Crystal & Symmetry & Method & Photodiode electron mobility μn [cm²/Vs] & Hole mobility in the photodiode [cm²/Vs] \\
\hline
NaInSe2 & R-3m & AMSET (on HSE06's bands) & 53.1 & 13.1 \\
As2P3Se9 & P2_1/c & AMSET (on r²SCAN's bands) & 2.4 & 2.3 \\